Within LDA, wurtzite GaN containing 8.33 at.% yttrium relative to total cations ((0001) film, +2% epitaxial strain, one Ga44Y4N48 SQS supercell) (remark: not checked against measurements) is found to have an electromechanical coupling factor kt² of 6.2 %.
wurtzite AlN containing 27.1 at.% scandium relative to total cations ((0001) film, 0% epitaxial strain, one Al35Sc13N48 SQS supercell) was studied in r²SCAN+rVV10 (remark: this method missed its lab check), where its electromechanical coupling factor kt² equals 16.3 %.
wurtzite GaN with Ge on 18.8% of the cation sites and compensating vacancies on 6.25% of the cation sites (stress-free, one quasi-random Ga36Ge9N48 cell) was studied in PBEsol (remark: not checked against measurements), where its electromechanical coupling factor kt² equals 1.6 %.
Within r2SCAN, wurtzite AlN with In on 33.3% of the cation sites ((0001) film at -2% biaxial strain, one quasi-random Al32In16N48 cell) (remark: the same calculation in r2SCAN+rVV10 missed its lab check) is found to have an electromechanical coupling factor kt² of 2.6 %.
Within r2SCAN, wurtzite GaN containing 33.3 at.% scandium relative to total cations ((0001) film, -2% epitaxial strain, one Ga32Sc16N48 SQS supercell) (remark: not checked against measurements) is found to have an electromechanical coupling factor kt² of 3.2 %.
Within r2SCAN, wurtzite Al0.75Sc0.25N with 8.33% Hf on the cation sublattice and 8.33% C on the anion sublattice (zero pressure, one Al32Sc12Hf4C4N44 SQS) (remark: the same calculation in r2SCAN+rVV10 missed its lab check) is found to have an electromechanical coupling factor kt² of 16.3 %.
wurtzite AlN containing 50 at.% scandium relative to total cations ((0001) film, -2% epitaxial strain, one Al24Sc24N48 SQS supercell) was studied in r²SCAN+rVV10 (remark: this method missed its lab check), where its electromechanical coupling factor kt² equals 27.9 %.
Within r²SCAN+rVV10, wurtzite AlN alloyed with Mg and W at 12.5% and 4.17% of the cation sites, respectively (zero pressure, one Al40Mg6W2N48 SQS) (remark: this method missed its lab check) is found to have an electromechanical coupling factor kt² of 10.9 %.
wurtzite GaN with Lu on 8.33% of the cation sites ((0001) film at +3% biaxial strain, one quasi-random Ga44Lu4N48 cell) was studied in r2SCAN (remark: not checked against measurements), where its electromechanical coupling factor kt² equals 6.7 %.
Within HSE06, wurtzite Al0.75Sc0.25N containing 4.17 at.% boron relative to total cations (zero pressure, one Al34Sc12B2N48 SQS) (remark: the same calculation in r2SCAN+rVV10 missed its lab check) is found to have an electromechanical coupling factor kt² of 15.8 %.
Within HSE06, wurtzite AlN alloyed with Mg and Mo at 12.5% and 4.17% of the cation sites, respectively (zero pressure, one Al40Mg6Mo2N48 SQS) (remark: the same calculation in r2SCAN+rVV10 missed its lab check) is found to have an electromechanical coupling factor kt² of 10.3 %.
Within LDA, wurtzite GaN with 4.17% Be on the cation sublattice and 4.17% O on the anion sublattice (zero pressure, one Ga46Be2N46O2 SQS) (remark: not checked against measurements) is found to have an electromechanical coupling factor kt² of 1.8 %.